Computed values

rhombohedral Zn2RhAl3 (R-3m, rhombohedral), at 10 GPa; r²SCAN+SOC; calculated E_g 0.0 eV
trigonal In3Y4BN8 (P3m1, trigonal), at 10 GPa; HSE06 hybrid DFT; average volume per atom 15 Å3/atom
trigonal NaCaLuF6 (P3, trigonal); DFT (PBEsol); calculated E_g 7.1 eV
simple hexagonal silicon, initial space group P6/mmm; HSE12; calculated E_g 0.0 eV; vs observed: Si (diamond-type): band gap = 1.1 eV (indirect)
monoclinic C2HgN2Se2 (C2/m, monoclinic), at 1 GPa; B1WC; calculated minimum direct band gap 3.042 eV
TiMoSe2Te2 (C2/m); r²SCAN+D3(BJ); mean density of states in a window of roughly ±0.4 eV centred on E_F 0.629 states/eV per atom
orthorhombic CsKS (Pnma, orthorhombic); DFT (PBEsol); formation energy per atom -1.1 eV atom⁻¹
RuGe (C2/m); PET-OMAD-S (machine-learned potential); average volume per atom 15 Å3/atom
orthorhombic In6AsSb5 (Pmm2, orthorhombic); r2SCAN meta-GGA; mean NN distance 2.777 angstrom; cell parameter a 4.586 angstrom; lattice parameter b 13.79 angstrom; c-axis length 6.471 angstrom; mean bond length between the In site and its 4 nearest neighbours 2.810 angstrom
Cu3Au-type Ni3In, shear strain of +3.6% between the [110] and [001] directions; r2SCAN meta-GGA; magnetic moment 0.2 Bohr magnetons per atom
hexagonal Ti4GaC2O (P-6m2, hexagonal); HSEsol; average volume per atom 11 Å3/atom
orthorhombic BaZnHgGa2 (Imm2, orthorhombic); PET-OMAD-S (machine-learned potential); average volume per atom 23 Å3/atom
Pb4MnSe2Te3 (I4mm), +1.2% biaxial strain in the (001) plane; r2SCAN meta-GGA (remark: not the ground state); average volume per atom 32 Å3/atom
tetragonal Fe4Ir2GaGe (P-4m2, tetragonal); MVS; mean density of states in a window of roughly ±0.2 eV centred on E_F 0.622 states/eV per atom; spin polarization around the Fermi energy -44.22 %; largest local magnetic moment (spin contribution) 3.058 Bohr magnetons
CaTiP2O8 (C2/m), +1.2% biaxial strain in the (100) plane; HSE06 hybrid DFT; calculated E_g 4.1 eV
PbMgSe2 (Pmmn); r²SCAN+rVV10; electron effective mass m* 0.29 m0